DFT results

We ran isotropic Eliashberg theory in PBEsol on KPb2 (P63/mmc) and found that its superconducting transition temperature from isotropic Eliashberg theory is 1.1 K.
When Na2PdSb (F-43m) is calculated with isotropic Eliashberg theory in PBEsol, the superconducting transition temperature from isotropic Eliashberg theory is 1.8 K.
We ran isotropic Eliashberg theory in PBEsol on CaIn5Sn2 (P4/mmm) and found that its superconducting transition temperature from isotropic Eliashberg theory is 4.8 K.
We ran isotropic Eliashberg theory in PBEsol on LaPtSi (P63/mmc) and found that its superconducting transition temperature from isotropic Eliashberg theory is 8.7 K. Measurements on LaPtSi (tI12, I41md) find a superconducting temperature of 3.48 K.